DFT results

Compound & System & Functional & Remark & Adiabatic ionization energy [eV] \\
\hline
gaseous Ti(GeH3)(NMe2)2 & name: bis(dimethylamido)(germyl)titanium & ωB97M-V//ωB97X-D3(BJ) & not checked against measurements; a ground state's spin is unsure & 6.47 \\
gaseous Mg(SiMe3) & name: (trimethylsilyl)magnesium & ωB97M-V//ωB97X-D3(BJ) & not checked against measurements & 5.63 \\